DFT results

- Ti₂Co₇, (001) film, ca. 12 Å thick, outermost cobalt exchanged for copper: DFT (r2SCAN) (remark: doubtful) vacuum work function 4.91 eV
- Mn₃Ge(101̄1) (P6₃/mmc), 6.0 Å slab: DFT (r2SCAN) (remark: doubtful) vacuum work function 3.95 eV
- HfNb₆Mo₂, (001) film, thickness ≈ 9 Å, indices referred to the ordered cell, V substituted for the outermost Nb: DFT (r2SCAN) vacuum work function 3.76 eV
- NbAuAl(112̄0) (P6̄m2), 13.1 Å slab: hybrid DFT (HSE06) vacuum work function 4.67 eV
- TiMo₃(0 1 0) (P2₁/m), 6.6 Å slab: DFT (LDA) vacuum work function 4.48 eV
- Ba₅ZnIn₂(0 1 0) (Pbam), 7.1 Å slab: DFT (r2SCAN) vacuum work function 2.13 eV
- rock-salt YSe(0 0 1), 8.5 Å slab: DFT (LDA) (remark: doubtful) vacuum work function 2.96 eV
- CaIn₂SnBi₂(0 1 0) (Pmc2₁), 10.7 Å slab: N12 vacuum work function 2.32 eV